Calculated properties

formula & system & theory & remark & result \\
\hline
(100) germanium with a 2×1 dimer reconstruction and every dimer atom singly H-terminated & etch step (*Ge)2(*GeH)GeH + HF(g) → (*Ge)2(*GeH)GeF + H2(g) (HF replacing H), 1.28 nm² cell & r2SCAN+rVV10 & its k-points omit Γ, so the gap may be too wide & E_HOMO − E_vac of the slab before reaction -4.92 eV; slab LUMO energy vs. vacuum before the reaction step -3.54 eV; highest occupied energy level of the slab relative to vacuum after the reaction step and removal of any gaseous product -5.22 eV \\
SiO2 (amorphous, free surface OH: 1.4 nm⁻²) & etch step (*O)3Si(OH) + HF(g) → (*O)2SiF(OH) + *OH (HF breaking the Si-O back bond), at the Si that starts bonded to O at 1.62, O at 1.63, O at 1.65 and O at 1.66 Å, whose 1.66 Å bond breaks, 1.45 nm² cell & r2SCAN+rVV10 & one patch of a glass that a learned potential made; one site of one small amorphous model; the surface is metastable, as it has a lower form & E_HOMO − E_vac of the slab before reaction -8.00 eV; slab LUMO energy vs. vacuum before the reaction step -2.21 eV; dipole change Δμ per cell along the outward surface normal (TS minus starting surface) 0.02 e Å \\
(110) surface of silicon with every outermost atom terminated by a single hydrogen atom & etch step (*Si)(*SiH)2SiH + HCl(g) → (*Si)(*SiH)2SiCl + H2(g) (HCl replacing H), 1.25 nm² cell & r2SCAN+rVV10 & its k-points omit Γ, so the gap may be too wide & E_HOMO − E_vac of the slab before reaction -5.31 eV; slab LUMO energy vs. vacuum before the reaction step -3.23 eV; highest occupied energy level of the slab relative to vacuum after the reaction step and removal of any gaseous product -5.47 eV \\
amorphous Si3N4 film surface with NH2 and NH site densities of 4.3 and 4.3 nm⁻², respectively & inhibitor layer of acetic acid (bound by AcOH + NH2* → C2H3O2* + NH3), 1.16 nm² cell, 0.9 molecules per nm² & r2SCAN+rVV10 & one patch of a glass that a learned potential made; the slab has a lower form & top of the occupied states of the slab on the absolute (vacuum) energy scale -4.59 eV; conduction band minimum of the slab relative to vacuum -0.73 eV \\
hydroxylated (-111) surface of monoclinic HfO2 (2.3 μ1-OH and 2.3 bridging OH per nm²) with 1.5 HF per nm² adsorbed & 1.31 nm² cell & HSE06//r2SCAN+rVV10 & - & energy of the slab's highest occupied electronic state, with the vacuum level at zero -7.42 eV; conduction band minimum of the slab relative to vacuum -1.48 eV \\
initially clean monoclinic ZrO2(-111) with 5.3 HCl per nm² adsorbed & 1.33 nm² cell & r2SCAN+rVV10 & a rebuilt layer, which a real surface needn't reach & energy of the slab's highest occupied electronic state, with the vacuum level at zero -7.86 eV; conduction band minimum of the slab relative to vacuum -4.01 eV \\
amorphous Al2O3 with 7.2 OH per nm² & inhibitor layer of pinacolborane (bound by HBpin + H* → BC6H12O2* + H2), 1.11 nm² cell, 0.9 molecules per nm² & r2SCAN+rVV10 & one patch of a glass that a learned potential made; the slab has a lower form & top of the occupied states of the slab on the absolute (vacuum) energy scale -6.44 eV; conduction band minimum of the slab relative to vacuum -1.84 eV \\
AlN(10-10) with each surface Al terminated by one F and each surface N by one H & etch step *NH + HF(g) → F (on 1 Al) + *NH-H (HF splitting its H-F bond), 0.93 nm² cell & r2SCAN+rVV10 & - & E_HOMO − E_vac of the slab before reaction -8.55 eV; slab LUMO energy vs. vacuum before the reaction step -3.28 eV; dipole change Δμ per cell along the outward surface normal (TS minus starting surface) -0.04 e Å \\
H/Si0.5Ge0.5(100)-(2×1) at a coverage of one H on each dimer atom & etch step (*Ge)(*GeH)(*Si)SiF + HF(g) → (*GeH)(*Si)SiF2 + *GeH (HF breaking the Si-Ge back bond), at the Si that starts bonded to F at 1.61, Si at 2.36, Ge at 2.39 and Ge at 2.46 Å, whose 2.39 Å bond breaks, 1.22 nm² cell & r2SCAN+rVV10 & its k-points omit Γ, so the gap may be too wide; one random arrangement of the alloy & E_HOMO − E_vac of the slab before reaction -5.23 eV; slab LUMO energy vs. vacuum before the reaction step -3.60 eV \\